| compound | case | theory | remark | isotropic C-13 hyperfine coupling of the atom with the most spin (charge state -3) [MHz] |
|---|---|---|---|---|
| Si vacancy close to the SiO2/4H-SiC interface, SiO2 covering both polar faces of the 4H-SiC | interface 2: SiO2 on C-face 4H-SiC(000-1), depth in SiC: 3.8 Å, nearest neighbors of site: 4 C | hybrid DFT (HSE06) | one site in one model; this method missed its lab check | 135.7 |